bilayer of MoSiGeN4 (N-Si-N-Mo-N-Ge-N from the bottom) sliding from AbBcBbA BaAcAaB to AbBcBbA CbBaBbC stacking, atomic planes listed from the bottom, A/B/C for anions and a/b/c for cations by optB86b-vdW (remark: not checked against measurements; this method probably binds layers somewhat too strongly) -> interlayer binding energy (in AbBcBbA BaAcAaB stacking) 28.69 meV/Å², sliding barrier (out of AbBcBbA BaAcAaB stacking) 40.27 meV per unit cell, sliding barrier per area (out of AbBcBbA BaAcAaB stacking) 5.331 meV/Å², sliding barrier (out of AbBcBbA CbBaBbC stacking) 1.01 meV per unit cell
bare (-111) surface of monoclinic HfO2, O atom (bonded to C and Si) of intact adsorbed Si(OEt)4, coverage 0.76 × 10¹⁴ cm⁻² by r2SCAN on r2SCAN+rVV10 geometries -> Bader atomic charge q(O) in the electronic ground state -1.39 e, Bader charge of O with the core hole (hole charge included) -0.80 e, increase in the adsorbate's Bader electron population with the core hole (an overestimate of the charge transfer) 0.14
a-GaZnO (Ga:Zn = 1:5), Zn atom (with a share of the trapped electrons; neighbours O at 1.99, 2.15 and 2.15 Å; nearest metal Zn at 2.42 Å; 1.63 Å from the defect) at an O vacancy (charge 0; the missing O was bonded to 1 Ga and 2 Zn; nearest metals Zn at 1.6 Å, Zn at 1.6 Å, Ga at 2.4 Å, Zn at 2.7 Å and Zn at 2.8 Å) by HSE06 ΔSCF on r2SCAN geometries (remark: not checked against measurements; a learned potential made the glass) -> ΔBE(Zn 2p) relative to the Zn mean in the defect-free film -0.27 eV
substitutional Re on the In site in freestanding InSe monolayer by DFT-HSE06 (remark: such sites, shapes and spins missed their lab check) -> net spin polarization N_↑ − N_↓ in the 0 charge state 4 μ_B, nearest-neighbour Re–Se distance in charge state 0 2.47 Å, Bader charge of the Re atom in charge state 0 0.55 e, net spin polarization N_↑ − N_↓ in the -1 charge state 5 μ_B, nearest-neighbour Re–Se distance in charge state -1 2.58 Å, Bader charge of the Re atom in charge state -1 0.47 e
an extra C atom in amorphous Ta4N, mean over cells by r2SCAN on a learned potential's geometries (remark: a learned potential made the glass) -> mean elementary jump distance along the easiest system-spanning path 1.6 Å
N on O's site with added H near the interface of amorphous HfO2 on amorphous InGa3Zn2O8, 2.3 Å into the amorphous InGa3Zn2O8 from interface 1 by DFT-HSE06 (remark: one site in one model; the passivant doesn't stay bonded at the defect; its depth differs with its charge) -> net spin moment, q = +4 0.00 μ_B
cobalt at the Σ9 (221)[1-10] symmetric tilt grain boundary in fcc iridium, solute on the Ir site 1.7 Å away from the interface plane, boundary area of 0.89 nm² per solute atom by DFT-r2SCAN (remark: this method missed its lab check) -> impurity segregation energy with respect to the substitutional position in bulk Ir (negative = attractive) 0.09 eV
reaction Al(C2H5)(dmap)* → Al(dmap)* + C2H5* on Al/Cu-terminated η2-CuAl(001) (axes b < c < a), dmap: 1-dimethylamino-2-propoxide by r2SCAN+rVV10//rev-vdW-DF2 (remark: this method puts whole depositions too far uphill) -> ΔE of reaction with adsorbates at infinite separation -0.16 eV